gas-phase dissociation GaMe2(OiPr) → GaMe2 + OiPr by r2SCAN-D4//ωB97X-D3(BJ) (remark: not checked against measurements) => bond dissociation energy at 0 K 3.94 eV
bare W(110), one impact of a neutral 35 eV Ar atom, incident along the normal, aimed at a point 0.1 Å from the highest W atom, on a line that passes 0.10 Å from W at the top and 1.48 Å from W 2.1 Å below the top, slab at 0 K by r2SCAN molecular dynamics (remark: not checked against measurements; one trajectory, not a mean) => kinetic energy of the reflected Ar 17.18 eV, share of its energy that the reflected Ar keeps 49.1 %, exit angle of the reflected Ar (from the normal) 10 degrees, scattering angle of the reflected Ar (from its incident direction) 170 degrees
gaseous SiHMe⁻, doublet, anion of: hydrido(methyl)silicon by ωB97X-D3(BJ) => Hirshfeld charge on the Si atom -0.51 e, Hirshfeld charge on the lone H on the central Si -0.18 e, Hirshfeld charge on the methyl ligand -0.31 e, Hirshfeld spin population on the Si atom 0.86, Hirshfeld spin population on the lone H on the central Si 0.04, Hirshfeld spin population on the methyl ligand 0.10
m-hafnia, complex formed by a substitutional In impurity at the Hf site and an O monovacancy (In_Hf–V_O), O site type: 3 × Hf at mean 2.08 Å, spin polarization 1 μB at q = 0 and 0 μB at q = -1 by r2SCAN (remark: one charge is never the lowest (negative U); the host also self-traps holes; such energies were too low in their lab check) => vertical emission energy if radiative (hole capture at charge -1) 1.17 eV, vertical photoionization energy (hole release from charge 0) 3.95 eV
an O vacancy holding two H in amorphous In-Ga-Zn oxide (In:Ga:Zn = 3:1:2), mean over sites, Fermi level at the conduction band minimum, against ½O2 and ½H2 by r2SCAN (remark: a learned potential made the glass; not checked against measurements) => formation energy (charge +2) 1.98 eV, formation energy (charge 0) 3.99 eV
organosilicate glass (SiCOH) with CH2 as a quarter of its bridges (modelled as Si32C16O48H32), one Xe atom, at one cell's lowest site, centred 3.41 Å from the nearest atom of the undisturbed glass, closest contact Xe to H 3.42 Å by r2SCAN on r2SCAN+rVV10 geometries (remark: not checked against measurements; the glass is a bond-switching model) => solution energy (from the free gas, negative if bound) -0.12 eV
perovskite (SrTiO₃)_4 cell with La occupying 2 of the Sr positions and 1 more left vacant, lowest arrangement found, stress-free, space group Amm2, pseudocubic axes a ≤ b ≤ c by PBEsol (remark: not checked against measurements; the cell is polar, so this may be a frozen ferroelectric's response; omits the quantum motion that keeps real SrTiO3 non-polar; includes local shifts around the defects) => ionic polarization from formal charges 8.9 μC/cm²
self-diffusion along the symmetrical Σ9 (221)[11̄0] tilt boundary in face-centered cubic gold by r2SCAN (remark: this method missed its lab check) => migration barrier of the Au vacancy (along [1-10]) 0.30 eV, migration barrier of the Au vacancy (along [11-4]) 0.40 eV, migration barrier of the Au self-interstitial (along [1-10]) 0.32 eV, migration barrier of the Au self-interstitial (along [11-4]) 0.37 eV
removal of one neutral hydrogen atom from gaseous SiH₂FBr⁻ to leave SiHFBr⁻ by ωB97M-V//ωB97X-D3(BJ) (remark: not checked against measurements) => dissociation energy at 0 K 1.72 eV
hydroxylated anatase TiO2(001), with 4.7 terminal OH per nm², after replacing 4.7 OH per nm² by F, reaction OH(surface) + HF(g) → F(surface) + H2O(g), 1.28 nm² cell by r2SCAN+rVV10 (remark: not checked against measurements) => mean reaction energy (from zero up to this coverage) -0.34 eV, mean reaction energy (from 3.1 per nm² up to this coverage) -0.24 eV
otherwise H-covered Si(001)-2×1, strained by −1.5% in its plane, reaction Cl* + H* → HCl(g) (recombinative desorption) at the two atoms of one dimer (Si-Cl and Si-H), 2.29 nm² cell by HSE06-D3(BJ)//r2SCAN+rVV10 (remark: r2SCAN+rVV10 missed its lab check on barriers; the saddle may be that of another motion) => activation barrier 2.72 eV, reverse barrier (from the adsorbed products) 0.01 eV, overall barrier (largest rise from any state to a later one, desorption included) 3.03 eV
aqueous cleavage of the Si-O bond of Si(OH)-O at a corner of the prism Si6O9, on the edge between its two triangles, whose other corners bear H (a cluster model of SiO2) by HF with H3O⁺, 1 M pre-complexed etchant, +3 explicit H2O, associative route by ωB97M-V/SMD//B3LYP-D4 (remark: this method missed its lab check) => Gibbs energy of the reactant complex relative to the separated reactants (25 °C) 31.3 kJ/mol, Gibbs energy of the first transition state relative to the separated reactants (Si-F forms and H transfer, 25 °C) 61.4 kJ/mol, Gibbs energy of the intermediate relative to the separated reactants (adduct, 25 °C) 52.3 kJ/mol, Gibbs energy of the second transition state relative to the separated reactants (Si-O breaks and H transfer, 25 °C) 69.2 kJ/mol, Gibbs energy of the product complex relative to the separated reactants (25 °C) 19.6 kJ/mol
β-Si₃N₄(0001) with a mixed termination of 6.0 OH nm⁻² and 6.0 NH nm⁻², etch step (*N)2(*NH)SiF + HF(g) + HF(g) → (*N)2SiF2···*NH2 + HF(g) (HF adding across the Si-N back bond (to *NH), with a second HF as the proton's relay), A_cell = 1.50 nm² by r2SCAN+rVV10 (remark: one edge is a state of the slab's back; the surface is metastable, as it has a lower form) => highest occupied level of the slab (before the step, relative to vacuum) -6.56 eV, lowest unoccupied level of the slab (before the step, relative to vacuum) -1.94 eV, highest occupied level of the slab (after the step, with any gaseous product gone, relative to vacuum) -6.18 eV, lowest unoccupied level of the slab (after the step, with any gaseous product gone, relative to vacuum) -1.60 eV
the aqueous cleavage of the Hf-O bond of Hf(OH)3-OAl(OH)2(H2O) (a cluster model of doped or mixed HfO2) by F⁻, 3 further explicit waters, etchant at 1 mol/L, a path on which the metal first binds the new group by ωB97M-V/C-PCM//B3LYP-D4 (remark: this method missed its lab check; includes the metal's uptake of water; the metal may hold too few waters; forms with a further bridge, which can be much lower, were left out) => Gibbs energy of the reactant complex relative to the separated reactants (25 °C) -108.5 kJ/mol, Gibbs energy of the first transition state relative to the separated reactants (Hf-F forms, 25 °C) -66.7 kJ/mol, Gibbs energy of the intermediate relative to the separated reactants (with the bond whole and a new group other than water on the metal, 25 °C) -143.4 kJ/mol, Gibbs energy of the second transition state relative to the separated reactants (Hf-O breaks, 25 °C) -71.8 kJ/mol, Gibbs energy of the product complex relative to the separated reactants (25 °C) -129.0 kJ/mol
amorphous In-Ga oxide (In:Ga = 1:5), O atom (bonded to 3 Ga; 3.97 Å from the defect) at an O vacancy holding one H (charge -1; as H on metal; the missing O was bonded to 1 In and 3 Ga; nearest metals Ga at 1.5 Å, Ga at 2.1 Å, Ga at 2.1 Å, In at 2.3 Å and In at 3.5 Å) by HSE06 on r2SCAN geometries (remark: such values missed their lab check; a learned potential made the glass; metals trap two of the electrons, and in HSE06 such forms are almost never as stable as charge +1) => quadrupole coupling C_Q of ¹⁷O 5.68 MHz
molybdenum (Mo) (No. 229), suspended (110)-oriented film, 2.9 nm in thickness,, conduction along [11̄1̄] at 300 K, 13 atomic planes thick by PBEsol + non-self-consistent spin-orbit coupling on rescaled r2SCAN geometries (remark: not checked against measurements) => ballistic conductance per width 48.7 G₀/nm, ballistic conductance per cross-sectional area 1.31 ×10¹⁵ S/m², ratio to the bulk's ballistic conductance per area 1.03, ratio to the bulk's conductivity (at the same constant relaxation time) 0.892
Si dangling bond back-bonded to three O atoms near the Si(001)/SiO₂ interface, model 3, 3.6 Å into the amorphous SiO2 from interface 2, total charge +1, reaction: Si-H + H on an anion → bare Si + H2 by r2SCAN + harmonic transition-state theory (remark: one path at one site in one model; only H's modes are counted; no tunnelling; the same calculation in HSE06 missed its lab check) => kinetic isotope effect on the forward rate, hydrogen over deuterium (at 125 °C) 4.1, kinetic isotope effect on the forward rate, hydrogen over deuterium (at 400 °C) 2.5, kinetic isotope effect on the reverse rate, hydrogen over deuterium (at 125 °C) 1.7, kinetic isotope effect on the reverse rate, hydrogen over deuterium (at 400 °C) 1.8
interstitial H in amorphous In-Ga-Zn oxide (In:Ga:Zn = 2:2:1), 168-atom sample no. 4, Fermi level at the conduction band minimum, against ½H2 by DD-PBE0 (remark: a learned potential made the glass; not checked against measurements) => formation energy at the most stable site (charge +1) -0.40 eV, formation energy at the most stable site (charge -1, counting only the hydride at -1) 0.03 eV
Cl transfer from adsorbed CH₃Cl to the Si/Ti-terminated C54-TiSi₂(131) surface (unit cell with a < b < c) to give CH₃* and Cl* by optB88-vdW//rev-vdW-DF2 (remark: not checked against measurements) => reaction energy (each species adsorbed separately) -1.84 eV
loss of one H atom from adsorbed CH₂ to the Ru(101̄1) surface, leaving CH* and H* by harmonic transition-state theory on r2SCAN+rVV10//rev-vdW-DF2 (remark: the same calculation in rev-vdW-DF2 missed its lab check on barriers) => log10 of the forward rate constant in s⁻¹ (200 °C) 12.6, log10 of the forward rate constant in s⁻¹ (300 °C) 12.7, log10 of the forward rate constant in s⁻¹ (400 °C) 12.8, log10 of the backward rate constant in s⁻¹ (300 °C, per site at unit coverages) 3.3
the gas-phase reaction BHF2 → BF2 + H by a collision-limit estimate on ωB97M-V//PBE0-D3(BJ) with Lindemann falloff (remark: not checked against measurements) => log10 of an upper bound on the rate constant in s⁻¹ (300 °C, in 100 Pa of N2) -29.3
Co on Mo's site in free-standing monolayer 2H-MoSe2 by rev-vdW-DF2 (remark: such values missed their lab check) => transition level above valence band (0/-1) 1.23 eV, transition level below conduction band (0/-1) 0.26 eV, transition level relative to the vacuum level (0/-1) -4.30 eV, transition level above valence band (-1/-2) 2.08 eV, transition level below conduction band (-1/-2) -0.58 eV, transition level relative to the vacuum level (-1/-2) -3.46 eV
bare Cu(111) surface, RuO4 adsorbed on a full inhibitor layer of acetylacetone (enol) (bound by Hacac → C5H7O2* + ½ H2; 2.7 per nm²), less one molecule per cell,, in-plane cell area 1.48 nm² by transition-state theory on rev-vdW-DF2//r2SCAN+rVV10 (remark: not checked against measurements; the inhibitors move aside, over an unknown barrier; with estimated vibrations) => Arrhenius activation energy of molecular desorption (250 °C) 2.94 eV, log10 of the rate constant of molecular desorption in s⁻¹ (150 °C) -18.1, log10 of the rate constant of molecular desorption in s⁻¹ (250 °C) -11.3, log10 of the rate constant of molecular desorption in s⁻¹ (350 °C) -6.8
bare α-MoO3(010), ligand transfer O* + NbCl5 → O-NbCl4* + Cl*, which hands Cl to a top Mo atom (originally bonded to 6 O), 1.29 nm² cell by rev-vdW-DF2//r2SCAN+rVV10 (remark: not checked against measurements; the slab may be too thin) => adsorption energy before reaction (negative if bound) -0.65 eV, reaction energy (from the separated reactants to the product) 0.57 eV
the gas-phase dissociative electron attachment e⁻ + TeCl(NMe2) → Te(NMe2)⁻ + Cl by B2GP-PLYP-D3(BJ)//ωB97X-D3(BJ) (remark: not checked against measurements) => thermochemical threshold energy at 0 K 1.13 eV
In-Ga-Zn oxide (amorphous, 1:1:2 metal atomic ratio), O atom (bonded to 2 Ga and 1 Zn at 1.82 to 1.95 Å), no defects, quench #1 by HSE06 on r2SCAN geometries (remark: such values missed their lab check; a learned potential made the glass) => quadrupole coupling C_Q of ¹⁷O 5.04 MHz
amorphous InGaZnO₄ (a-InGaZnO₄), O atom (neighbours Zn at 2.02 Å (which has 4 O), Zn at 2.04 Å (4 O), In at 2.06 Å (5 O), In at 2.16 Å (6 O)), quenched structure 4, no defects, broadening of 1 eV, energy axis shifted so the ZnO peak matches experiment by r2SCAN with a full core hole (remark: not checked against measurements; a learned potential made the glass) => peak cross-section of the O K-edge absorption (1st of 3 peaks) 0.99 Mb, peak cross-section of the O K-edge absorption (2nd of 3 peaks) 0.82 Mb, peak cross-section of the O K-edge absorption (3rd of 3 peaks) 0.72 Mb
aqueous-phase hydrolysis of the Si-O linkage by H₃O⁺ in the Si(OH)₂F-OSiH₃ cluster representing SiO₂, 4 extra explicit H2O, [etchant] = 1 M, associative pathway by ωB97M-V/SMD//B3LYP-D4 (remark: this method missed its lab check; probably too high, as the hydronium must stay beside the bond) => Gibbs energy of the reactant complex relative to the separated reactants (25 °C) 20.2 kJ/mol, Gibbs energy of the first transition state relative to the separated reactants (Si-O forms, 25 °C) 52.4 kJ/mol, Gibbs energy of the first intermediate relative to the separated reactants (adduct, 25 °C) 44.2 kJ/mol, Gibbs energy of the second intermediate relative to the separated reactants (adduct, 25 °C) 68.3 kJ/mol, Gibbs energy of the third transition state relative to the separated reactants (H transfer, 25 °C) 71.2 kJ/mol, Gibbs energy of the third intermediate relative to the separated reactants (adduct, 25 °C) 63.4 kJ/mol
solution-phase Si-Si bond oxidation of SiH₂(SiH₃)-SiH₃ (Si cluster model, oxidizer: H₂O₂, solvent: water), microsolvated by 3 additional H2O, etchant at 1 M, multistep oxidative route, not the lowest identified by PBE0-D3(BJ)/SMD//B3LYP-D4 (remark: this method missed its lab check) => Gibbs energy barrier at 25 °C (largest rise from the reactants or any minimum reached first) 125.9 kJ/mol
gas-phase dissociative ionization e⁻ + PhCF3 → C7H5F2 (SMILES F[C](F)c1ccccc1) + F⁺ + 2 e⁻, parent molecule: trifluoromethylbenzene by B2GP-PLYP-D3(BJ)//ωB97X-D3(BJ) (remark: this method's mean absolute error is over its lab check's limit; spin-contaminated) => thermochemical threshold energy at 0 K 22.52 eV
In-Ga-Zn oxide (amorphous, 5:1:6 metal atomic ratio), O atom (of a hydroxyl; neighbours Zn at 2.09 Å (which has 4 O), In at 2.32 Å (6 O), In at 2.39 Å (5 O); H at 0.968 Å; 0.97 Å from the defect) at interstitial H (charge +1; as a hydroxyl; nearest metals Zn at 2.6 Å, In at 2.7 Å, In at 2.7 Å, In at 2.9 Å and Zn at 2.9 Å) by r2SCAN (remark: such values missed their lab check; a learned potential made the glass) => quadrupole coupling C_Q of ¹⁷O -6.85 MHz, field-gradient asymmetry η 0.41
MoOCl₄/Cu₂O(111), clean surface, 0.81 intact molecules per nm² by r2SCAN+rVV10 (remark: partly dissociated, with a bond stretched by over 18%; the gap nearly closes, so it's sensitive to the cell and method; distant slab atoms move, so it may depend on the cell's size; the surface is metastable, as it has a lower form; at best metastable, as a reacted form is lower in r2SCAN+rVV10) => shortest bond from adsorbate Cl to surface Cu 2.16 Å, shortest bond from adsorbate Mo to surface O 2.06 Å, shortest bond from adsorbate O to surface Cu 1.87 Å, largest change in Mo-Cl bond length on adsorption 0.469 Å, largest change in Mo-O bond length on adsorption 0.088 Å